Calculated properties

Formula & Symmetry & System & Method & Remark & Result \\
\hline
Zn₂SnO₄ & P4₁22, no. 91 & lead substituting for tin (PbSn) & r2SCAN & - & Bader charge of the Pb atom in charge state 0 2.12 e \\
gas-phase dissociative electron attachment e⁻ + SnH(OMe) → Sn(OMe)⁻ + H & - & - & ωB97M-V//ωB97X-D3(BJ) & not checked against measurements & thermodynamic threshold energy at 0 K 1.79 eV \\
Si(110) surface with all other sites capped by H & - & band of the Si-Si stretch of SiH3 bonded to Si (mixed with the motion of the slab's own bonds; Si-Si stretch of SiH2 bonded to two Si; one mode per cell) at the reacting site before the step Si2H5* → SiH* + SiH4(g) (at two bonded surface atoms (Si-Si2H5 and Si-H)), computational cell 1.3 nm² in area & PBEsol & not checked against measurements; less sure, as it couples to atoms that were held & absolute IR intensity A per cell (E-field perpendicular to the surface) 0.4 km/mol \\
Ir(111), with a quarter layer of O in fcc hollows (2×2) & - & surface Ir atom (bonded to 9 Ir, and to Cl of the adsorbate; 1.2 Å below the adsorbate-free surface's top heavy atom) beside reacted SiMe3Cl (split into C3H9Si (on O) and Cl (on Ir)), coverage 0.98 per nm² & RPBE ΔSCF on r2SCAN+rVV10 geometries & its lab check passed, but had no case like this; other products may be lower & Ir 4f7/2 core-level binding energy relative to EF (calibrated against one experimental peak) 60.57 eV; Ir 4f7/2 BE shift from the substrate signal -0.24 eV \\
aqueous cleavage of the B-N bond of B(OH)2-NHBH2 (a cluster model of boron nitride) by HF & - & explicit solvation by 3 further H2O, 1 mol dm⁻³ etchant, by an associative mechanism & LC-ωPBE-D3(BJ)/SMD//B3LYP-D4 & this method missed its lab check & free energy of activation ΔG_act (25 °C, max. rise from reactants or any prior minimum) 65.2 kJ mol⁻¹; log10 of the reaction rate per bond in 1/s from the Eyring equation at 25 °C with 1 M etchant 1.4 \\
clean Si-Co-Si trilayer-terminated CoSi₂(111) & - & surface Si atom (bonded to 3 Co and Si, and to N of the adsorbate; 0.1 Å above the adsorbate-free surface's top heavy atom) beside intact adsorbed HfCp(NMe2)3, adsorbate coverage of 0.91 per nm² & r2SCAN ΔSCF on r2SCAN+rVV10 geometries & its lab check passed, but had no case like this & Si 2p3/2 core-level binding energy relative to EF (calibrated against one experimental peak) 99.38 eV; Si 2p3/2 BE shift from the substrate signal -0.01 eV; initial-state contribution to the Si 2p3/2 core-level shift relative to the substrate peak -0.03 eV; relaxation contribution to the Si 2p3/2 chemical shift with respect to the substrate peak 0.02 eV \\
clean RuAl(110) & - & Cl atom (bonded to Si; one of 2 alike) of intact adsorbed Si2Cl6, adsorbate coverage of 1.00 per nm² & r2SCAN ΔSCF on r2SCAN+rVV10 geometries & its lab check passed, but had no case like this; at best metastable, as a reacted form is lower; a charge-transfer final state, so the main line may lie higher & Cl 2p3/2 core-level binding energy relative to EF (calibrated against one experimental peak) 200.59 eV \\
reaction Si3H8* + Cl* → SiH3SiH2SiH2* + HCl* on Si-terminated C54-TiSi2(111) precovered with 10.3 Cl per nm² & - & slab area 1.36 × 10⁻¹⁴ cm² per cell & RPBE//rev-vdW-DF2 & the surface itself rearranges; the layer rearranges into a lower form than its reference; an adsorbed state may be short-lived; it may split as it lands; the layer has a lower arrangement that the search missed; the barrier may be too high, as the path starts above the reactants' lowest state; may include a further rebuilding of the surface & activation barrier from reactants adsorbed at infinite separation 3.58 eV \\
GaN & - & germanium–hydrogen complex (Ge(Ga)–Hᵢ), lowest-energy configuration for each charge state & r2SCAN & the pair may not be bound; not checked against measurements & ε(0/+2) − Ev 1.65 eV; pressure derivative of the (+2/0) level position above the valence-band maximum -16 meV/GPa; rate of change with pressure of EC − ET for the (+2/0) level 52 meV/GPa \\
gaseous isopropylamine (iPrNH2) & - & N atom (bonded to 2 H and C), isolated, in vacuum & PBEsol ΔSCF on r2SCAN+rVV10 geometries & - & N 1s ionization potential (IP, relative to vacuum, aligned to one experimental line) 404.73 eV; N 1s binding energy shift relative to N bonded to 3 H in gas-phase NH₃ -0.79 eV \\
the gas-phase protolysis RhCl3 + N2H4 → Rh(NH2NH)Cl2 + HCl & - & - & ωB97X-D3(BJ) & - & bond distance d(H–N) (reactant 2, reacting bond) 1.02 Å; Mayer bond order in reactant 2 of the H–N bond involved in the reaction 0.99 \\
the gas-phase reaction GaHBr2 → GaBr2 + H & - & - & a collision-limit estimate on r2SCAN-D4//PBE0-D3(BJ) & not checked against measurements & maximum possible log10 k∞ at 200 °C, k∞ in s⁻¹ -16.8; maximum possible log10 k∞ at 300 °C, k∞ in s⁻¹ -11.0; maximum possible log10 k∞ at 400 °C, k∞ in s⁻¹ -6.9 \\
amorphous InGaZnO_x (In/Ga/Zn molar ratio 3/1/2) & - & O atom (bonded to 1 In, 2 Ga and 1 Zn; 3.14 Å from the defect) at an O vacancy (charge +2; the missing O was bonded to 2 In and 1 Ga; nearest metals Ga at 2.4 Å, In at 2.6 Å, Ga at 3.2 Å, In at 3.3 Å and Zn at 3.4 Å) & r2SCAN & such values missed their lab check; a learned potential made the glass & ¹⁷O quadrupole coupling C_Q (eQV_zz/h) -2.48 MHz; EFG asymmetry parameter η 0.61 \\
the reaction Ru(tmm)* → Ru(CH2C(CH)CH2)* + H* on Ru(0001) precovered with 11.8 O per nm² & - & 1.02 nm² cell, tmm: trimethylenemethane & optB88-vdW//rev-vdW-DF2 & this method puts whole depositions too far uphill & reaction energy with each species adsorbed separately 1.15 eV \\
Si(001)–SiO₂ interface & - & Si dangling bond (backed by three O) with added NH2 (charge 0; 2.7 Å into the amorphous SiO2 from the interface; nearest its centre are N at 0.3 Å, H at 1.1 Å and H at 1.1 Å) in a stack & PBEsol on HSE06 geometries & atoms' shifts narrowly missed their lab check; one small model of the interface & defect-induced initial-state Si 2p CLS of a single atom at 4.2 Å from the centre of the defect -0.12 eV; defect-induced initial-state O 1s CLS of a single atom at 4.2 Å from the centre of the defect 0.10 eV; average initial-state Si 2p BE shift due to the defect for 2 atoms 4.3 Å from its center 0.03 eV; defect-induced initial-state O 1s CLS of a single atom at 4.8 Å from the centre of the defect 0.01 eV \\
gaseous LaCp3(NHMe2) & - & - & PBE0-D3(BJ) & - & electric dipole moment 4.09 D; E_HOMO -5.66 eV; theoretical H-L gap 5.16 eV; ZPVE 908.1 kJ mol⁻¹; standard absolute molar entropy, 298 K 607 J/(mol K); harmonic wavenumber of the most intense infrared absorption 775 1/cm \\
Ti & P6₃/mmc, no. 194 & Ag on Ti's site at the I2 stacking fault on (0001) & r2SCAN & this method missed its lab check; this method probably overstates the magnetism & change in fault energy per 1% of sites, estimated for a dilute random solid solution -22.9 mJ/m² \\
Al in place of Hf at the 180° domain wall on (010) in polar orthorhombic (Pca21) HfO2 & - & with the tetragonal pattern kept and the polar layers in register, charge -1, defect at (0, 0, 0) of the non-polar parent's cell, one defect per 53 Å² of wall & HSE06 on r2SCAN+rVV10 geometries & not checked against measurements; the wall slides freely from some places; uncorrected for its images' field, which can attract the wall & defect binding energy at the domain wall, where positive values favor binding 0.319 eV \\
gas-phase reaction ZnHEt → ZnH2 + C2H4 & - & - & PBE0-D3(BJ) & not checked against measurements & molar enthalpy of reaction, Δ_rH_m, at 298 K 117.3 kJ mol⁻¹; reaction entropy at 298 K and 1 bar 122 J/(mol K) \\
wurtzite GaN with Mg on 8.33% of the cation sites and Ge on 8.33% of the cation sites & - & stress-free, one quasi-random Ga40Mg4Ge4N48 cell & LDA & not checked against measurements & basal-plane static dielectric constant at fixed strain 9.83; static relative permittivity εr along c at constant strain 10.88 \\
Ag adatom on a free-standing 1H-WSe₂ monolayer containing a single top-layer Se vacancy & - & as-landed position, atom supplied from below & r2SCAN+rVV10 & - & Bader charge on the Ag atom 0.19 e; Ag magnetic moment (Hirshfeld) 0.45 μB; N↑ − N↓ 1 μB; distance of closest approach between Ag and Se atoms 2.84 Å \\
bixbyite In₂O₃ & - & titanium–vacancy complex (TiIn–VIn), charge -1, spin 1/2, on the In site with 6 O at a mean 2.18 Å and the In site with 6 O at a mean 2.19 Å, about C1 symmetry, nucleus: In with 6 O at 2.16 to 2.20 Å, 2.2 Å from the atom with the most spin & PBEsol on HSE06 geometries & this charge is never the stable one & ¹¹⁵In nuclear quadrupole coupling constant 163 MHz; site spin magnetisation (Voronoi-cell integration) -0.004 electrons \\
gaseous NHF & - & name: fluorohydridonitrogen & r2SCAN-D4//ωB97X-D3(BJ) & not checked against measurements; a ground state's spin is unsure & IP_ad 11.76 eV \\
wurtzite Al₀.₆₇Sc₀.₃₃N alloyed with Ga at 8.33% of the cation sites & - & (0001) film, εxx = εyy = +3%, single SQS cell (Al₂₈Sc₁₆Ga₄N₄₈) & r2SCAN+rVV10 & - & average effective coordination number of Al 4.0; mean bond length at Al sites 1.926 Å; average effective coordination number of Sc 4.2; mean bond length at Sc sites 2.110 Å; average effective coordination number of Ga 3.9; mean bond length at Ga sites 1.979 Å \\
polar orthorhombic ZrO₂ & - & gadolinium substituting for zirconium (GdZr), μi = μi(pure element) for every species & rev-vdW-DF2 with HSE06 band edges & the guest's 4f shell is frozen; not checked against measurements & formation energy with the Fermi level at midgap 0.85 eV; favored charge state for the Fermi level at the gap center -1 e \\
fluorinated silicate glass (SiOF) containing 7 at.% F (Si₃₆F₈O₆₈ cell) & - & reaction Si-F + H2 → Si-H + HF of one molecule with one Si-F bond, at one bond of length 1.59 Å chosen for a low saddle-point energy, nearest-neighbour distances of the attacked Si 1.59 Å (F) and 1.60, 1.60, 1.62 Å (O), leaving F coordinated to 1 Si & PBE0-D3(BJ) on r2SCAN+rVV10 geometries & barely checked against measurements; the glass is a bond-switching model; probably about 0.2 eV too low, to judge by coupled cluster on molecules & ΔE‡ (relative to the separated gas molecule and glass) 2.48 eV; activation energy relative to the molecule's lowest-energy state next to the bond 2.62 eV \\
gas-phase reaction TaCl3(NMe2)2 → TaCl3(NMe2) + NMe2 & - & - & a collision-limit estimate on CCSD(T)//PBE0-D3(BJ) & not checked against measurements & maximum possible log10 k∞ at 200 °C, k∞ in s⁻¹ -13.9; maximum possible log10 k∞ at 300 °C, k∞ in s⁻¹ -8.0; maximum possible log10 k∞ at 400 °C, k∞ in s⁻¹ -3.9 \\
low-k organosilicate glass (SiCOH) with a 1:3 CH3:Si ratio (Si₃₀C₁₀O₅₅H₃₀ supercell) & - & reaction Si-CH3 + HCl → Si-Cl + CH4 of one molecule with one Si-CH3 bond, scission of one 1.84 Å bond chosen for its low-energy product, with 3 O and 1 C around the attacked silicon and 3 H and 1 Si around the leaving carbon, whose other bonds lie 111°, 111° and 111° from it & PBE0-D3(BJ) on r2SCAN+rVV10 geometries & the glass is a bond-switching model & theoretical supercell bandgap at the Γ point prior to insertion of the molecule 8.08 eV; theoretical HOMO–LUMO gap of the reactant-complex cell at Γ 8.10 eV; theoretical supercell bandgap at the Γ point in the transition state 6.33 eV; theoretical supercell band gap at Γ in the product state 8.03 eV \\
InGaZnO₄ & P2/m, no. 10 & tungsten–vacancy complex (WIn–VGa), Ga and Zn ordered in rows, charge +1, spin 1/2, on the In site with 6 O at a mean 2.19 Å, about C1 symmetry, nucleus: Ga with 5 O at 1.81 to 2.15 Å, 2.15 Å from the atom with the most spin & r2SCAN on HSE06 geometries & not fully relaxed & ⁶⁹Ga quadrupole coupling constant -17.1 MHz; site spin magnetisation (Voronoi-cell integration) -0.007 electrons \\
gas-phase dissociative electron attachment e⁻ + GaMe3(NH3) → GaMe2(NH3) + CH3⁻ & - & - & ωB97M-V//ωB97X-D3(BJ) & not checked against measurements & thermodynamic threshold energy at 0 K 3.30 eV \\
AlN & - & hydrogen–nitrogen complex (Hᵢ–Nᵢ), in the q = 0 charge state & r2SCAN & such values missed their lab check & initial-state N 1s BE shift vs. pristine bulk (one atom at 3.2 Å from the defect center, lower-valued of 2 distinct environments there) -0.06 eV; initial-state N 1s core-level shift (CLS, binding-energy scale) from pristine bulk for one atom in the shell 3.2 Å from the defect center, higher in value of the shell's 2 site classes 0.08 eV; N 1s XPS binding energy shift from the pristine host (initial-state approximation, one atom 3.8 Å away from the defect center) -0.23 eV; N 1s XPS binding energy shift from the pristine host (initial-state approximation, one atom 4.3 Å away from the defect center) -0.22 eV; N 1s XPS binding energy shift from the pristine host (initial-state approximation, one atom 4.4 Å away from the defect center) 0.37 eV \\
interstitial H in amorphous In-Ga-Zn oxide (In:Ga:Zn = 4:2:3) & - & 168-atom sample no. 4, Fermi level at the conduction band minimum, against ½H2 & HSE06 & a learned potential made the glass; not checked against measurements; includes a lasting rearrangement of the glass & formation energy at the energetically preferred site for a hydroxyl beside a pair of trapped electrons, net charge -1 0.20 eV \\